[r2SCAN+U] VO2 (P-1): electron density of states mass = 8.1 m_e, effective density of conduction states at 300 K = 5.8e+20 per cm³, distance to the next conduction band of its spin = 0.15 eV, hole mass = 9.7 m_e, hole density of states mass = 11 m_e, effective density of valence states at 300 K = 9.3e+20 per cm³